crystal & symmetry & method & E$_{form}$ [eV atom⁻¹] \\
\hline
Bi11Sc12AsO48 & C2 & r2SCANh & -2.14 \\
monoclinic HfV$_{2}$O$_{6}$ & C2/m & HSE06 & -2.93 \\
Mg2Te3O8 & C2/c & HSE06 & -1.61 \\
tetragonal Mg$_{4}$Ni & I4/m & r2SCAN & -0.05 \\